{"formula": "ScPtSn", "case": "slab cut parallel to the (110) plane, roughly 9 Å in thickness, outermost Pt sites occupied by Au", "xc": "DFT-r2SCAN", "density of states within about 0.2 eV of the Fermi energy [states/eV per atom]": 0.839}